{"compound": "Na2PdAuIn4", "space_group": "Amm2", "method": "DFT-r2SCAN", "electronic density of states at the Fermi level N(E_F) [per eV per atom]": 0.36}